DFT results

## tetragonal sodium praseodymium oxide (NaPrO2) (No. 141), C on the O site (CO)
DFT-HSE06 results
remark: further charges may be stable; 4f levels left out
transition level above valence band (+4/0): 2.55 eV
transition level below conduction band (+4/0): 2.19 eV
transition level above valence band (0/-1): 2.88 eV
transition level below conduction band (0/-1): 1.86 eV
transition level above valence band (-1/-2): 3.78 eV
transition level below conduction band (-1/-2): 0.96 eV

## monoclinic HfO2, Sr on the Hf site neighboring Y on the Hf site (SrHf–YHf)
DFT-HSE06 results
remark: the host may rearrange around Sr_Hf–Y_Hf(0); the host may rearrange around Sr_Hf–Y_Hf(-1)
transition level above valence band (0/-1): 0.66 eV
transition level below conduction band (0/-1): 5.03 eV

## cubic ordered ZnSe0.25S0.75 (No. 215), Zn vacancy (VZn)
r2SCAN with HSE06 band edges results
remark: further charges may be stable
transition level above valence band (-1/-2): 1.21 eV
transition level below conduction band (-1/-2): 1.82 eV

## rhombohedral CuGeAsS (No. 160), antisite Ge on the Cu sublattice (GeCu)
DFT-HSE06 results
remark: further charges may be stable
transition level above valence band (+1/0): 0.37 eV
transition level below conduction band (+1/0): 0.02 eV

## alpha-Al2O3 (R-3c), Sc on Al's site
r2SCAN with HSE06 band edges results
transition level above valence band (0/-1): 7.78 eV
transition level below conduction band (0/-1): 0.31 eV

## rhombohedral CdAlSbS (No. 160), H interstitial (H_i)
r2SCAN+rVV10 with HSE06 band edges results
transition level above valence band (+1/-1): 0.58 eV
transition level below conduction band (+1/-1): 0.46 eV

## AgZn2AlSe4 (I-42m), Al on Zn's site
r2SCAN with HSE06 band edges results
transition level above valence band (+1/0): 2.19 eV
transition level below conduction band (+1/0): 0.02 eV

## tetragonal silver titanium fluoride (Ag2TiF6) (No. 136), Al on the Ti site (AlTi)
DD-RSH-CAM results
remark: further charges may be stable
transition level above valence band (0/-1): 2.67 eV
transition level below conduction band (0/-1): 4.86 eV

## 2H-CuAlO2 (No. 194), N on the O site (NO)
DFT-HSE06 results
remark: further charges may be stable
transition level above valence band (0/-1): 0.79 eV
transition level below conduction band (0/-1): 2.70 eV

## orthorhombic perovskite KCaF3, Nd on the Ca site (NdCa)
DFT-HSE06 results
remark: 4f levels left out
transition level above valence band (+1/0): 8.26 eV
transition level below conduction band (+1/0): 0.70 eV
transition level above valence band (0/-1): 8.62 eV
transition level below conduction band (0/-1): 0.35 eV

## α-quartz SiO2 (P3221), Mg on Si's site next to interstitial Cu
DFT-r2SCAN results
remark: the host may rearrange around Mg_Si–Cu_i(-3); Mg_Si–Cu_i(-3) may not be converged; Mg_Si–Cu_i can rearrange into a lower defect
transition level above valence band (-1/-3): 6.61 eV

## chalcopyrite CuGaS2, H interstitial (H_i)
DFT-HSE06 results
transition level above valence band (+1/-1): 1.31 eV
transition level below conduction band (+1/-1): 0.83 eV